Calculated properties

GaAl2As3(11-20) in P3m1, No. 156, 6.0 Å thick film
functional: HSE06@PBE
theoretical bandgap energy: 0.85 eV

SnGeSi2O8 in Immm
functional: r2SCAN+D3(BJ)
remark: doubtful: it includes the strain energy of another functional's geometry
formation enthalpy: -2.36 eV per atom

ordered In0.25Al0.75P in I-42m, No. 121, neutral Al vacancy (VAl) (site 2 of 2), 32-atom host supercell
functional: DFT-HSE06
theoretical largest eigenvalue gap in the neighborhood of the Fermi level: 1.546 eV
theoretical energy separation between the highest filled and lowest empty states: 0.000 eV
maximum site-projected spin moment: 0.100 μ_B

Hf4C3N in R-3m, No. 166, neutral antisite N on the C sublattice (NC) (site 2 of 2), 32-site supercell, all Δμ = 0 relative to the elemental phases
functional: DFT-PBE
energy of formation: -1.78 eV